Computed values

CCrFe<sub>2</sub>Ga (#123), Fe<sub>Cr</sub><sup>0</sup>, relative to the pure elements, supercell of 30 atoms
functional: PET-OMat-S (machine-learned potential)
formation energy E<sub>f</sub>: 0.00 eV

2H-MoSe2 (P63/mmc), Na substituting for Mo, 1 in 8
functional: PBEsol+DMFT
largest long-lived d-shell local moment in the paramagnetic state: 0.411 Bohr magnetons
largest equal-time local magnetic moment of any d shell: 1.803 Bohr magnetons

AgAuCuSn, (010)-oriented slab, slab thickness of about 9 Å, indexed in the ordered cell, Ag atoms nearest the surface replaced with In
functional: DFT-PBEsol
avg. NN distance r<sub>NN</sub>: 2.731 Å
z<sub>max</sub> − z<sub>min</sub> of the atomic positions: 7.974 Å
substituent–host nearest-neighbor distance in the film: 2.780 Å

GaSb<sub>2</sub>Ti<sub>3</sub>Zr<sub>3</sub> (#189), Ti<sub>Sb</sub><sup>0</sup>, relative to the pure elements, supercell of 27 atoms
functional: DFT (r2SCAN)
formation energy E<sub>f</sub>: 3.92 eV

Cu<sub>2</sub>PdSn<sub>2</sub> (#187), Zn<sub>Pd</sub>, 1 in every 6 substituted
functional: DFT (r2SCAN)
density of states within about 0.4 eV of the Fermi energy: 0.321 states/eV per atom

T′-La2CuO4 (I4/mmm), Se substituting for O (4-fold site), 1 in 20
functional: DFT-PBEsol
density of states within about 0.4 eV of the Fermi energy: 0.283 states/eV per atom

Ni<sub>2</sub>Si<sub>2</sub>Tb (#139), Cu<sub>Si</sub>, 1 in every 10 substituted
functional: hybrid DFT (HSE06)
remark: doubtful: the cells may be in different spin or electronic states, so their differences needn't come from the stated change
density of states within about 0.4 eV of the Fermi energy: 0.247 states/eV per atom
spin polarization ratio near the Fermi energy: 7.33 %
total spin moment m<sub>s</sub> of the cell: 37.09 Bohr magnetons
max. atomic spin moment m<sub>s</sub>: 6.119 Bohr magnetons

CrP<sub>2</sub>Ru (#26)
functional: hybrid DFT (HSE06)
remark: doubtful: it includes the strain energy of another functional's geometry
formation energy per atom: -0.38 eV per atom

Sc<sub>5</sub>Si<sub>3</sub> (#193), V<sub>Sc</sub><sup>0</sup> (8-fold site), 32-atom simulation cell
functional: MS2
density of states within about 0.4 eV of the Fermi energy: 0.541 states/eV per atom

Bi<sub>7</sub>La<sub>3</sub>, (010)-oriented slab, ~13 Å thick, outermost Bi replaced by As
functional: hybrid DFT (HSE06)
calculated bandgap energy: 0.00 eV

ordered W<sub>0.5</sub>Mo<sub>0.5</sub>GeSi (#38)
functional: hybrid DFT (HSE06)
volume: 14.1 Å^3/atom

YAl3O6 (C2/c)
functional: DFT (LDA)
calculated E<sub>g</sub> (direct): 4.705 eV